At the DFT (r2SCAN) level, a Zn atom (neighbours O at 1.92, 2.03 and 2.18 Å; H at 1.67 Å; nearest metal Zn at 3.07 Å; 1.67 Å from the defect) at interstitial H (charge -1; as H on metal; nearest metals Zn at 1.7 Å, Zn at 1.7 Å, In at 2.6 Å, Ga at 3.3 Å and Zn at 3.3 Å) in InGaZnO4 in the amorphous phase (remark: not checked against measurements; a learned potential made the glass; usually not the lowest form at this charge; without the cell's charged background, about 0.2 eV higher per unit of positive charge; with the core hole its sign may differ) shows an initial-state Zn 1s binding-energy shift (relative to its element's mean in the defect-free film) of 0.33 eV and an initial-state Zn 1s binding-energy shift (relative to the same atom without the defect) of 0.14 eV.